At the PET-MAD-S 1.6 (machine-learned potential) level, the neutral Ge vacancy (site 3 of 5) in ordered PbGe2.5Si2.5 in P3m1 (36-atom cell, from the pure elements) shows a formation energy of 3.7 eV.
As measured, NbSi2 (P6422) has a = 4.785, c = 6.576 Å (CrSi2 type (C40), X-ray diffraction) and a density of 5.72 g/cm³. At the GGA-PBEsol level, C40 niobium disilicide in P6_422 shows a lattice parameter a of 4.771 Å, a lattice parameter c of 6.572 Å, a mass per unit volume of 5.731 g/cc, a nearest-neighbor distance averaged over all atoms of 2.573 Å and a closest atom–atom distance of 2.558 Å.
According to PBE+D3, Al2AsPO8 in I-4 has a volume of 15 A^3/atom.
According to r²SCAN, Sn2GeW3O15 in Cm has a m_e* of 1.66 m_0.